First-principles data

Crystal	Space group	Case	Functional	Remark	Result
Pd3Au4Cu	#12	neutral vacant Pd site (Va_Pd) (next to 8 Au and 4 Pd), cell size N_atoms = 32	HISS	doubtful: the average over energy may be far from the value at the Fermi level itself, and can even change the other way	average DOS within approximately ±0.4 eV of the Fermi level 0.225 states/eV per atom
Zr2C	#164	neutral Zr interstitial (Zr_i), cell size N_atoms = 27	r2SCAN+SOC	-	average DOS within approximately ±0.4 eV of the Fermi level 0.792 states/eV per atom
CeIrGe3	#107	Al at the Ge position (Al_Ge) (4-fold site), site fraction 1/15	SevenNet-l3i5 (machine-learned potential)	-	substitution energy E_sub -0.47 eV
TaSi2C3	#8	W at the Ta position (W_Ta) (site 2 of 2), site fraction 1/6	OFR2	-	average DOS within approximately ±0.4 eV of the Fermi level 0.251 states/eV per atom
ScV2B6	P6/mmm	neutral Sc-on-V antisite, 27-atom cell, from the pure elements	hybrid DFT (HSE06)	doubtful: it includes the strain energy of another functional's geometry	formation energy -0.50 eV
Ta2VW3	#123	neutral vanadium-on-Ta antisite defect, 24-atom supercell, elemental reference states	MS-B86bl	doubtful: it includes the strain energy of another functional's geometry	formation energy 0.20 eV
Fe3AlGe	R-3m	(10-11) surface, 8.4 Å film	DFT (r2SCAN)	doubtful	surface energy γ 1.78 J/m^2
ScCoC2	#129	-	DFT (PBEsol)	-	V/N 9.8 Å3/atom
KCdN3O6	#146	Sr at the K position (Sr_K), site fraction 1/4	r2SCAN+D3(BJ)	-	total spin moment m_s of the cell 1 μB; maximum atom-resolved spin moment 0.084 μB
SrGaN	P4/nmm	(110) surface, 10.7 Å film	PET-OMAD-S (machine-learned potential)	-	surface energy γ 0.47 J/m^2
Pd5AgZn4	#123	neutral Zn-on-Pd antisite defect (Zn_Pd) (13-fold site), cell size N_atoms = 40	r2SCAN+SOC	-	average DOS within approximately ±0.4 eV of the Fermi level 0.259 states/eV per atom
HgBiAs(11-20) slab	#160	t_film = 6.0 Å	DFT (r2SCAN)	doubtful: it includes the strain energy of another functional's geometry	surface energy γ 0.26 J/m^2